Simulation summary

Au2Ga2Te3Se [C2] was studied in PET-OMat-S (machine-learned potential) (remark: doubtful: the cell and its end members may not have kept one structure), where its formation energy referenced to the I-42d phases of AuGaTe₂ and AuGaSe₂ equals 7.054 meV per atom.
Within HSE06+D3, LaBrI₂ [Cmcm] (+1.5% biaxial strain parallel to (010)) is found to have a cell volume per atom of 39 Å³/atom.
TiTa2C2 [Immm] was studied in HSE06 hybrid DFT, where its formation energy per atom equals -0.8 eV per atom.
Within DFT (PBEsol), AlAgSe₂ [P-4m2] is found to have a calculated band-gap energy of 0.7 eV. In experiments on AlAgSe2 (chalcopyrite, I-42d), the band gap is 2.55 eV.